With LDA, we obtain for germanium-doped Hf$_{0.5}$Zr$_{0.5}$O$_2$, monoclinic P21/c polymorph, 6.25% cation-site doping (epitaxially strained to the (001) plane of the polar phase at +1% biaxial strain, in its own lowest-energy orientation, single Hf$_{15}$Zr$_{15}$Ge$_2$O$_{64}$ SQS) (remark: not checked against measurements) a relative energy (polar Pca2_1 film = 0) of -40.3 meV per formula unit.